Task: estimate the HSE06-D3(BJ)//r2SCAN+rVV10 with a ωB97M-V cluster correction result for the etch step (*Si)2(*SiH)Si(NH2) + HCl(g) → (*Si)2SiCl(NH2) + *SiH2 (HCl breaking the Si-Si dimer bond) on Si(100)-(2×1), with one NH2 and one H on each dimer, and every NH2 on the same side of the row (1.18 nm² cell) (remark: r2SCAN+rVV10 missed its lab check on barriers; a higher saddle may lie on the way).
Answer: barrier height relative to the separated reactants 0.80 eV and backward activation energy Ea,b 2.02 eV

Task: estimate the DFT (r2SCAN) result for an O atom (bonded to 3 Ga; 2.81 Å from the defect) at an O vacancy with two H 3.5 and 4.1 Å away (charge 0; as two H on metals; the missing O was bonded to 1 In and 2 Ga; the metals nearest to the vacant site are Ga at 2.0 Å, In at 2.0 Å, Ga at 2.3 Å, In at 3.0 Å and In at 3.5 Å) in amorphous In-Ga oxide (In:Ga = 1:2) (remark: not checked against measurements; a learned potential made the glass; with the core hole its sign may differ).
Answer: initial-state O 1s core-level shift (CLS) from the mean O binding energy in the defect-free film 0.69 eV and O 1s binding energy shift without final-state effects, relative to the same atom in the absence of the defect 0.68 eV

Task: estimate the r2SCAN on HSE06 geometries result for bismuth on the silicon site (BiSi) in β-Si3N4 in P6_3/m (charge 0, spin 1/2, about Cs symmetry, nucleus: N with 2 Si at 1.67 to 1.69 Å and 1 Bi at 2.11 Å, with the most spin, mean of 2 alike) (remark: this charge is never the stable one).
Answer: ¹⁴N nuclear quadrupole coupling constant -2.27 MHz and spin-up minus spin-down electron count in the atom's Voronoi cell 0.219 electrons

Task: estimate the r2SCAN+rVV10 result for the band of the bend of CH bonded to two C and two W (mixed with the bend of CH bonded to two C and three W; the 4th highest in wavenumber of 5 such; one mode per cell) at the reacting site after the step RuCp2 → Ru(C5H5)* + C5H5* on clean W(110) (1.1 nm² surface cell) (remark: such values missed their lab check in r2SCAN+rVV10; the product may have lower forms).
Answer: harmonic vibrational frequency 807 cm^-1

Q: What does HSE06 + transition-state theory with r2SCAN prefactors give for interstitial H in amorphous In-Sn oxide (In:Sn = 5:1) (155-atom sample no. 1) (remark: a learned potential made the glass; the activation energy is too high, to judge by measurements on In-Ga-Zn oxides)?
A: The Arrhenius activation energy of the defect diffusivity (q = +1, 100–400 °C) is 1.26 eV and the common logarithm of the pre-exponential diffusion constant D₀ in cm² s⁻¹, charge state +1, 100 to 400 °C is -2.2.

Q: What does ωB97M-V/SMD//B3LYP-D4 give for TS2 for Si–N bond cleavage in Si(NH2)2(OH)–N(SiH3)2 (silicon nitride cluster model) by H2F3⁻ in water (3 further explicit waters, etchant at 1 mol/L, associative path; at this point: 2 H transfers)?
A: The Si(central)–N(leaving) Wiberg index is 0.72, the IAO net charge q(Si) of the central atom is 1.81 e and the intrinsic atomic orbital (IAO) charge of the departing nitrogen is -1.33 e.

Task: estimate the r2SCAN on HSE06 geometries result for the complex formed by carbon on the oxygen site and germanium on the aluminum site (CO–GeAl) in alpha-Al2O3 in R-3c (charge 0, spin 1/2, about C1 symmetry, nucleus: O with 3 Al at 1.87 to 1.99 Å and 1 Ge at 2.03 Å, 2.76 Å from the atom with the most spin).
Answer: CQ(¹⁷O) 2.85 MHz and spin-up minus spin-down electron count in the atom's Voronoi cell 0.021 electrons

Task: estimate the PBEsol ΔSCF on r2SCAN+rVV10 geometries result for a surface Si atom (bonded to 3 Ge, and to Ti of the adsorbate; 0.1 Å above the adsorbate-free surface's top heavy atom) beside the adsorbed product of the step Si-H* + Ti(OiPr)4 → Si-Ti(OiPr)3* + iPrOH on hydrogen-passivated Si0.5Ge0.5(100)-2×1 surface (one H on each dimer atom) (adsorbed at a surface density of 0.82 × 10¹⁴ per cm²) (remark: its lab check passed, but had no case like this; one random arrangement of the alloy; the product may have lower forms).
Answer: EB(Si 2p3/2) (adsorbate-free surface E_vac = 0, calibrated to one experimental line) 103.76 eV and XPS chemical shift of Si 2p3/2 from the substrate component -0.32 eV

Task: estimate the r2SCAN+rVV10 result for the reaction O-GaMe2* + glycol → O-GaMe(OCH2CH2OH)* + CH4 (co-reactant's ligand exchange; following O-H* + GaMe3 → O-GaMe2* + CH4; the grafted Ga is bonded to one O and one OH of the surface) on (101) face of α-cristobalite (SiO2) bearing 4.9 single silanols (≡Si–OH) per square nanometre (cell area 1.63 nm²).
Answer: TS bond length of the new Ga-O bond 2.00 Å, TS bond length of the new H-O bond 1.24 Å, TS bond length of the new H-C bond 1.36 Å, transition-state O-H bond length, shorter of the two bonds broken 1.16 Å, transition-state O-H bond length, longer of the two bonds broken 1.28 Å and TS bond length of the scissile Ga-C bond 2.12 Å

Q: What does DD-r2SCAN give for Be on B's site next to Be on B's site in BN in F-43m (in its lowest form at each charge) (remark: not checked against measurements)?
A: The lowest diagonal component of the elastic dipole tensor in its principal axes, for charge state -1 and a Fermi level at the valence band edge (positive if it swells the crystal) is 6.0 eV, the median eigenvalue of Pij for q = -1 and EF = Ev (positive = lattice expansion) is 17.4 eV and the maximum principal elastic dipole, charge -1, EF − E_VBM = 0 (positive for expansion) is 19.3 eV.

Task: estimate the DD-r2SCAN result for rhodium on the magnesium site (RhMg) in B1 MgO (charge-state-specific ground-state geometry) (remark: the supercell may bias an open shell's anisotropy; not checked against measurements).
Answer: one third of the trace of the isotropic elastic dipole tensor, Tr(P)/3, in the -1 charge state with the Fermi energy at the valence-band edge (positive if the defect expands the lattice) 10.4 eV

Task: estimate the ωB97M-V//ωB97X-D3(BJ) result for gas-phase DI of M = Nb(iPr)F4, e⁻ + M → NbF4 + iPr⁺ + 2 e⁻ (remark: not checked against measurements).
Answer: thermodynamic threshold (T = 0 K) 9.30 eV

Task: estimate the ωB97M-V/C-PCM//B3LYP-D4 result for the aqueous cleavage of the Si-Ge bond of Si(OH)3-Ge(SiH3)3 (a cluster model of SiGe) by HF2⁻ (3 further explicit waters, etchant at 1 mol/L, associative path) (remark: this method missed its lab check; the change with temperature is unreliable; ωB97M-V's barriers for Ge and SiGe are far above those from measured etch rates).
Answer: decadic logarithm of the Eyring–Polanyi rate per bond in s⁻¹ at 80 °C with etchant at 1 mol dm⁻³ 3.5

Task: estimate the harmonic transition-state theory on RPBE//rev-vdW-DF2 result for the reaction Ni(dmap)2* → Ni(CH3N(CH3)CH2C(CH3)O)(dmap)* + H* on Al/Ni-terminated NiAl(110) precovered with 2.4 CH3 per nm² (1.64 nm² cell, dmap: 1-dimethylamino-2-propoxide) (remark: any barrier to entering the layer is left out; may be too fast, as any rise to the separated fragments isn't counted).
Answer: log10 of the probability of reaction per impinging gas molecule at 300 °C, provided the layer does not block it -20.0

Task: estimate the PBE0-D3(BJ)//ωB97X-D3(BJ) result for the gas-phase abstraction SiH(N(CH3)2)3 + F → SiH(N(CH2)(CH3))(N(CH3)2)2 + HF.
Answer: reaction enthalpy ΔHr (298 K) -182.8 kJ/mol

Q: What does r2SCAN+rVV10 give for the band of the C-H stretch of CH3 bonded to N (mixed with the antisymmetric C-H stretch of CH3 bonded to N; the 2nd highest in wavenumber of 4 such; 2 modes per cell) at the reacting site after the step Hf(NMe2)4 → Hf(NMe2)3* + NMe2* on Ru(0001), with a quarter layer of O in hcp hollows (2×2) (1.0 nm² surface cell) (remark: such values missed their lab check in r2SCAN+rVV10; the product may have lower forms)?
A: The position of the band's lowest-lying mode in the harmonic approximation is 2948 cm^-1 and the ν̃_harm of the band's highest-wavenumber component is 2955 cm^-1.

Task: estimate the r2SCAN on HSE06 geometries result for Ca on Ga's site next to interstitial H in wurtzite GaN in P63mc (charge +1, spin 1/2, about C1 symmetry, nucleus: Ga with 4 N at 1.93 to 1.95 Å, 4.69 Å from the atom with the most spin) (remark: the sign means little, as η is near 1).
Answer: CQ(⁶⁹Ga) -5.03 MHz

Q: What does RPBE on r2SCAN geometries give for substitutional Si on the Ni site in amorphous Ni50Zr50 (averaged over sites) (remark: not checked against measurements; a learned potential made the glass; only 2 sites gave a value)?
A: The E_f of the substitutional defect relative to bulk Si and bulk Ni is -0.63 eV.

Q: What does DFT (r2SCAN) give for ScN in Fm-3m (under [100] uniaxial tensile stress) (remark: past the first instability in r2SCAN)?
A: The bond distance r_Sc–N (bond with the largest elongation, ε_tensile = 20%) is 2.698 Å, the bond distance r_Sc–N (bond with the largest elongation, ε_tensile = 22.5%) is 2.755 Å and the bond distance r_Sc–N (bond with the largest elongation, ε_tensile = 25%) is 2.811 Å.

Q: What does harmonic transition-state theory on optB88-vdW//rev-vdW-DF2 give for the loss of one H atom from adsorbed CH2C(CH2)NH to the Hf/N-terminated HfN(100) surface, leaving CH2C(CH2)N* and H* (remark: the same calculation in rev-vdW-DF2 missed its lab check on barriers)?
A: The log10(k1/s⁻¹), forward step, T = 200 °C is -0.9, the log10(k1/s⁻¹), forward step, T = 300 °C is 1.5, the log10(k1/s⁻¹), forward step, T = 400 °C is 3.2 and the log10(k_rev/s⁻¹) at 300 °C, per site at unit coverages is 0.7.

Task: estimate the r2SCAN+rVV10 result for a wurtzite-phase AlN(0001) film with top and bottom CoAl(110) electrodes shorted together (8 cation planes thick, CsCl-type CoAl strained to fit the film, abrupt single-domain model, polarized from bottom to top, with one N vacancy in the outermost layer at the top interface, one per 42 Å², neutral cell, planes counted from the interface that the polarization points away from) (remark: not checked against measurements).
Answer: layer-resolved defect-induced band shift vs. EF (cation layer 7) -0.18 eV and layer-resolved defect-induced band shift vs. EF (cation layer 8) -0.27 eV

Q: What does r2SCAN on r2SCAN+rVV10 geometries give for a B atom (in BCl; bonded to Cl, and to 4 Ta of the surface) of reacted BCl3 (split into BCl (on Ta) and 2 × Cl (on Ta)) on clean Ta(110) (adsorbed at a surface density of 0.81 × 10¹⁴ per cm²) (remark: other products may be lower)?
A: The atoms-in-molecules (AIM) charge on B in the ground state is -0.13 e, the final-state partial charge on B from Bader analysis, including the charge of the core hole is -0.92 e and the increase in the adsorbate's Bader electron population with the core hole (an overestimate of the charge transfer) is 1.35.

Task: estimate the TASK result for substitutional Mg on an Ga site near the amorphous Al2O3/amorphous InGaZnO4 interface (0.2 Å deep in the a-InGaZnO4 layer measured from interface 2, bonded to 5 O) (remark: one site in one model; involves a charge at which the stack's own anions bond to each other; the same calculation in HSE06 missed its lab check).
Answer: effective correlation energy U for defect charge q = 0 -0.04 eV

Task: estimate the RPBE on r2SCAN+rVV10 geometries result for a shorted MFM stack of TiN(110)/o-Hf0.5Zr0.5O2(001) (Pca21)/TiN(110) (NaCl-type TiN strained onto a cation-ordered film of 8 cation planes, sharp-interface monodomain model, polarization relative to the cubic CaF₂-type structure) (remark: the same calculation in HSE06 missed its lab check).
Answer: electron barrier Φe at the interface with positive bound polarization charge 0.53 eV